HSE06 defect energies in mass-action equilibrium run on Cu2O grown at 575 °C (anion share 1) with Na at a doping level of 10^17.5 cm⁻³ (remark: an upper limit) finished: log10 of the compensating charge per cm³ = 12
VASP (PBEsol) run on Ga-doped Ge (10^20.1 cm⁻³) grown at 650 °C (remark: an upper limit) finished: log10 of the compensating charge per cm³ = 12
VASP (PBEsol with hybrid band edges) run on WS2 grown at 1100 °C (anion share 1) with Nb at a doping level of 10^20.43 cm⁻³ (remark: an upper limit) finished: log10 of the compensating charge per cm³ = 12
HSE (25% exact exchange, 33% in cubic BN) defect energies in mass action run on BAs grown at 700 °C (anion share 0.25) with Be at a doping level of 10^19.43 cm⁻³ (remark: an upper limit) finished: log10 of the compensating charge per cm³ = 12